First-principles data

Crystal & Symmetry & Functional & Result \\
\hline
Ti4VN4 & I4/m & SevenNet-l3i5 (machine-learned potential) & shear modulus (Hill average) 124.8 GPa; Young's modulus (Hill average) 319.1 GPa; elastic constant C11 427.1 GPa; elastic constant C12 158.0 GPa; elastic constant C13 137.8 GPa; elastic constant C33 438.1 GPa \\
YZrCo$_{2}$ & P4/mmm & PET-OMat-S (machine-learned potential) & shear modulus (Hill average) 45.34 GPa; Young's modulus (Hill average) 118.9 GPa; elastic constant C11 183.1 GPa; elastic constant C12 63.48 GPa; elastic constant C13 65.91 GPa; elastic constant C33 188.8 GPa \\
CoPdNi$_{4}$ & P4mm & MACE-MPA-0 (machine-learned potential) & shear modulus (Hill average) 94.25 GPa; Young's modulus (Hill average) 245.1 GPa; elastic constant C11 340.1 GPa; elastic constant C12 106.2 GPa; elastic constant C13 169.3 GPa; elastic constant C33 270.6 GPa \\
Cs$_{2}$K$_{2}$ZnBiSb & R3m & SevenNet-0 (machine-learned potential) & shear modulus (Hill average) 4.53 GPa; Young's modulus (Hill average) 11.16 GPa; highest zone-centre vibration of the computed cell 231.3 cm⁻¹; energy of mixing from Cs2K2ZnSb2 and Cs2K2ZnBi2 in the R-3m structure 0.953 meV/atom; Poisson's ratio (Hill average) 0.232; longitudinal speed of sound in a polycrystal 1.954 km/s \\